DFT results

[EAM (force field)] (110) orthorhombic Pt5Co4Fe surface (No. 47), 8.6 Å film: surface energy = 2.43 J/m²
[AM05] tetragonal GaAlCo12Ta2 (No. 139): density of states within about 0.4 eV of the Fermi level = 1.255 states/eV per atom, spin polarisation near the Fermi level = -54.60 %, largest spin moment on one atom = 1.468 μB
[PBEsol] AuCu2GaTe4 (I-42m): density of states within about 0.4 eV of the Fermi level = 0.514 states/eV per atom
[r²SCAN] monoclinic In7N2P3As2 (No. 8): lattice constant a = 13.33 Å, lattice constant b = 4.039 Å, lattice constant c = 12.00 Å, β of the conventional cell = 94.91 °
[r²SCAN] orthorhombic Al5Ga3P5Sb3 (No. 25), Si substituting for Al (site 2 of 5), 1 in 10: computed widest gap near the Fermi level = 0.543 eV, computed gap between filled and empty levels = 0.000 eV
[HISS] BaCu2Sb2Se6 (P-1), (010) surface, 6.8 Å film: electron affinity = 4.58 eV
[PBEsol] (010) orthorhombic SnAgScS3 surface (No. 63), 13.7 Å film: electron affinity = 4.27 eV
[r2SCAN+SOC] skutterudite Ru4YP12, Cl substituting for P, 1 in 24 (remark: doubtful: it includes the strain energy of another functional's geometry): substitution energy = 0.46 eV
[LDA] trigonal Au2Pt3 (No. 164): density of states within about 0.4 eV of the Fermi level = 0.986 states/eV per atom
[HSE06] (110) tetragonal Sn3CdTe4 surface (No. 123), 9.3 Å film (remark: doubtful: it includes the strain energy of another functional's geometry): surface energy = 0.20 J/m²
[HSE06] (100) monoclinic SnZrS4 surface (No. 4), 6.2 Å film: electron affinity = 4.81 eV
[r2SCAN+rVV10] In2PbF4 (I4/mmm), sheet, 3 layers: cleavage energy = 0.47 J/m²
[HSE06] Mg6Ga5N (R-3c), Al substituting for Ga (10-fold site), 1 in 10: substitution energy = 0.36 eV
[PBEsol] (11-20) trigonal SnAlBaH surface (No. 156), 4.6 Å film: electron affinity = 3.37 eV
[PBEsol] Ba4Mg4AsP3O2 (Amm2): energy of mixing from Ba2Mg2As2O and Ba2Mg2P2O in the I4/mmm structure = 2.029 meV/atom
[r²SCAN] (001) tetragonal europium vanadate surface (No. 88), 8.5 Å film: electron affinity = 7.03 eV